First-principles data

I-42m Cu2ZnGeS4(001) on Cm AlGa3N4(010) [wurtzite (11-20)] by r²SCAN+rVV10 with HSE06 band edges -> valence offset (film less substrate) 0.710 eV, conduction offset (film less substrate) -1.36 eV
orthorhombic FeSe$_{2}$(101)/cubic InP(100) by r²SCAN+rVV10 -> work of separation 0.976 J/m², shortest distance across 2.43 Å, interface dipole 0.611 eV